monoclinic Cu3LiO2 in P2, No. 3 / PBEsol (remark: doubtful) / mean electronic relative permittivity 7.444 / long-wavelength refractive index (mean over directions) 2.728